Computed values

formula & symmetry & system & theory & remark & result \\
\hline
WMoO$_6$ & Pc & W$_\text{i}^{×}$ center, 32-atom cell, from the pure elements & PBE & doubtful: it includes the strain energy of another functional's geometry & E$_{form}$ -0.48 eV \\
Cs2PtCl5F & No. 107 & - & PBEsol & - & conduction-band effective mass 0.98 m_0 \\
pseudobrookite-type magnesium dititanate (001) surface & - & 15.2 Å film & PBE & - & surface energy 1.06 J/m2 \\
InAlNSb & P3m1 & neutral H interstitial, 36-atom cell & PBE & - & density of electronic states g(E) within roughly 0.4 eV on either side of the Fermi level 0.244 states/eV per atom \\